{"compound": "WGeSi (110) surface", "space_group": "I4mm, no. 107", "system": "film 9.3 angstroms in thickness", "method": "GGA-PBE", "electronic DOS in a window of about ±0.2 eV centered on the Fermi energy [states/eV per atom]": 0.597}
{"compound": "MgAl₂H₈", "space_group": "P-3m1, no. 164", "system": "ultrathin sheet, number of layers: 3", "method": "DFT-LDA", "IP [eV]": 7.70}